Simulation summary

formula, symmetry, case, method, remark, result
Ba2ZnGe, R3m, -, PET-OMat-S (machine-learned potential), -, elastic constant C11 45.02 GPa; elastic constant C12 4.49 GPa; elastic constant C13 0.15 GPa; elastic constant C33 0.52 GPa; elastic constant C44 0.20 GPa
CdHfZn, I4mm, -, HSE06, -, density of states N(E) averaged over approximately E_F ± 0.2 eV 0.467 states/eV per atom; average electron speed at the Fermi level 5.826 10⁵ m/s; shear modulus (VRH average) 45.39 GPa; VRH-averaged elastic modulus E 116.1 GPa; elastic constant C11 131.9 GPa; elastic constant C12 72.51 GPa
CaZnO2, Pnma, -, LDA, doubtful, direction-averaged hole mass m_h (harmonic mean) 1.299 m₀
Sr2NiCuP2, P-6m2, -, HSE06, -, elastic constant C33 120.7 GPa; elastic constant C44 41.29 GPa; Poisson's ratio (Hill) 0.262; longitudinal sound speed in the polycrystalline material 5.199 km s⁻¹; aggregate shear-wave velocity V_S 2.953 km s⁻¹; Θ_D (elastic) 358.0 K
Ta2Nb4Mo3W3, Cm, -, PBEsol, -, formation energy per atom -0.1 eV atom⁻¹
La2PdAgGe2, P-6m2, -, MS-B86bl, -, calculated band-gap energy 0.0 eV
zincblende MgTe, -, -1.2% uniaxial strain along [110], MACE-MPA-0 (machine-learned potential), -, energy relative to the unstrained structure 0.529 meV/atom; applied uniaxial stress (σ > 0 for tension) -0.421 GPa
Sc2InGaN4, P2/m, -, r2SCAN, -, mean atomic volume 11 Å³ per atom
RbSrCaO6I, R3, -, SevenNet-l3i5 (machine-learned potential), -, mean atomic volume 17 Å³ per atom
1T-NbTe2, P-3m1, -, LDA, -, lowest zone-center optical phonon frequency (negative if imaginary) 113.1 cm-1
Hf2AgCu, P4/mmm, -, LDA+SOC, -, density of states N(E) averaged over approximately E_F ± 0.2 eV 1.074 states/eV per atom; average electron speed at the Fermi level 4.005 10⁵ m/s
ordered Mg0.4Zn0.6O, I4/mmm, -, rigid-ion Morse (force field), -, mean atomic volume 9 Å³ per atom